{"compound": "amorphous oxide with a metal composition of In:Ga:Zn = 1:1:2", "system": "O atom (of a hydroxyl; neighbours Zn at 2.04 Å (which has 5 O), Ga at 2.10 Å (5 O), Zn at 2.15 Å (5 O); H at 0.973 Å; 0.97 Å from the defect) at interstitial H (charge -1; as a hydroxyl; nearest metals Zn at 2.5 Å, Ga at 2.5 Å, Zn at 2.6 Å, Ga at 2.7 Å and Zn at 2.8 Å)", "method": "r2SCAN", "remark": "such values missed their lab check; a learned potential made the glass; metals trap two of the electrons, and in HSE06 such forms are almost never as stable as charge +1; includes a lasting rearrangement of the glass", "¹⁷O quadrupolar coupling constant C_Q [MHz]": -5.81, "asymmetry parameter of the nuclear quadrupole interaction": 0.48}
{"compound": "amorphous In-Ga-O with In:Ga = 1:2", "system": "O atom (bonded to 2 In and 2 Ga at 1.93 to 2.25 Å), defect-free, melt-quenched sample 4", "method": "r2SCAN", "remark": "such values missed their lab check; a learned potential made the glass", "¹⁷O quadrupolar coupling constant C_Q [MHz]": -3.50, "asymmetry parameter of the nuclear quadrupole interaction": 0.38}
{"compound": "amorphous In-Ga oxide (In:Ga = 2:1)", "system": "O atom (bonded to 3 In and 1 Ga; 3.72 Å from the defect) at an O vacancy (charge +2; the missing O was bonded to 3 In; nearest metals In at 2.3 Å, In at 2.6 Å, Ga at 2.9 Å, In at 3.3 Å and Ga at 3.4 Å)", "method": "LAK on r²SCAN geometries", "remark": "such values missed their lab check; a learned potential made the glass; the sign means little, as η is near 1", "¹⁷O quadrupolar coupling constant C_Q [MHz]": 2.94}
{"compound": "amorphous Ga-Zn-O with Ga:Zn = 1:1", "system": "O atom (bonded to 1 Ga and 2 Zn; 3.88 Å from the defect) at interstitial H (charge -1; as a hydroxyl; nearest metals Zn at 2.2 Å, Zn at 2.5 Å, Ga at 2.7 Å, Ga at 2.8 Å and Ga at 3.0 Å)", "method": "r2SCAN", "remark": "such values missed their lab check; a learned potential made the glass; metals trap two of the electrons", "¹⁷O quadrupolar coupling constant C_Q [MHz]": -3.21, "asymmetry parameter of the nuclear quadrupole interaction": 0.69}